Simulation summary

1. monoclinic ZrO2 (P21/c), Ca on Zr's site next to N on O's site, charge +3, at a 3-fold site of O, C1 symmetry, local vibrational mode: the highest of 3, mainly a stretch of O-N: r²SCAN (remark: its lab check passed, but had no case like this; the structure may be metastable in r2SCAN) harmonic ¹⁴N → ¹⁵N isotope shift for the defect N atom -25.8 cm-1, ¹⁶O → ¹⁸O isotope shift of the harmonic frequency for an O atom 1.24 Å from the defect N atom -32.3 cm-1